Calculated properties

Formula; Space group; Theory; E_hull [meV per atom]; Cohesive energy Ec [eV atom⁻¹]; Mass density [g cm⁻³]; Formation energy per atom including spin-orbit coupling [eV atom⁻¹]
HfK4Te4; P42/nmc; r²SCAN+rVV10; 0.0; 3.47; 3.80; -1.196